Simulation summary

## AlLuO3 (R3c)
PBE results
magnetic moment: 0.00 μB/atom

## Cu3Y3Sb4 (I-43d)
r2SCAN+rVV10 results
magnetic moment: 0.00 μB/atom

## AgErF4 (P4/mmm)
r²SCAN results
remark: 4f moments left out
magnetic moment: 0.00 μB/atom

## Bi2AgNa5 (I-42d)
r2SCAN+rVV10 results
magnetic moment: 0.00 μB/atom

## AgCsF2 (I4/mcm)
r2SCAN+rVV10 results
magnetic moment: 0.00 μB/atom

## PbIrZrLi (F-43m)
r²SCAN results
magnetic moment: 0.00 μB/atom

## NaBrF4 (I4/mcm)
PBE results
magnetic moment: 0.00 μB/atom

## Bi2Au3Na2Cs (P-3m1)
r2SCAN+rVV10 results
magnetic moment: 0.00 μB/atom

## Sn8Ni9CoTi8 (P-42m)
r²SCAN results
magnetic moment: 0.00 μB/atom

## Pt2NaB2 (Fddd)
PBE results
magnetic moment: 0.00 μB/atom

## RhSbO4 (I41md)
r2SCAN+rVV10 results
magnetic moment: 0.00 μB/atom

## ordered Cs0.75Rb0.25Si (Cc)
r²SCAN results
magnetic moment: 0.00 μB/atom

## ThNi2Al (R-3m)
r²SCAN results
magnetic moment: 0.00 μB/atom

## AgTl2AsSe4 (I-42m)
r2SCAN+rVV10 results
magnetic moment: 0.00 μB/atom

## monoclinic KOH (P21)
PBE results
magnetic moment: 0.00 μB/atom

## GaPO4 (Cmm2)
r²SCAN results
magnetic moment: 0.00 μB/atom

## Mn3Li3Rb2O8 (C222)
r2SCAN+U results
magnetic moment: 0.00 μB/atom

## CuCoO5P (C2/c)
r2SCAN+U results
magnetic moment: 0.00 μB/atom

## Al2OC2N4 (P63/mmc)
r²SCAN results
magnetic moment: 0.00 μB/atom

## Tl3CsF4 (Pmc21)
r²SCAN results
magnetic moment: 0.00 μB/atom

## RuCsO4 (Pnma)
r²SCAN results
magnetic moment: 0.00 μB/atom

## PbSiO3 (Pna21)
r²SCAN results
magnetic moment: 0.00 μB/atom

## CsYSe2 (P63/mmc)
r2SCAN+rVV10 results
magnetic moment: 0.00 μB/atom

## LuNaSe2 (P63/mmc)
r²SCAN results
magnetic moment: 0.00 μB/atom

## MnCl2 (P2/m)
r2SCAN+U results
magnetic moment: 1.11 μB/atom

## Tb2RuGe2 (C2/m)
PBE results
remark: 4f moments left out
magnetic moment: 0.00 μB/atom

## AuCsTe (Pmma)
PBE results
magnetic moment: 0.00 μB/atom

## NiBaF6 (R-3m)
r2SCAN+rVV10 results
magnetic moment: 0.00 μB/atom

## Be3SiB2 (I-42d)
r2SCAN+rVV10 results
magnetic moment: 0.00 μB/atom

## PbNi4LuB (F-43m)
r²SCAN results
magnetic moment: 0.00 μB/atom

## RhAgCs2Cl6 (P-3m1)
r2SCAN+rVV10 results
magnetic moment: 0.00 μB/atom

## NiCl2 (Pnnm)
r2SCAN+U+rVV10 results
magnetic moment: 0.00 μB/atom